* monoclinic ZrO2 (space group P21/c), Nb on Zr's site next to interstitial F, charge -1, spin 1/2, about C1 symmetry, nucleus: Zr with 7 O at 2.05 to 2.30 Å, 3.38 Å from the atom with the most spin: DD-PBE0 on HSE06 geometries (remark: hardly checked against measurements for such a metal; the isotropic part is numerically unsure by about 3 MHz; the isotropic part lacks core polarization) isotropic hyperfine parameter a for zirconium-91 -5.30 MHz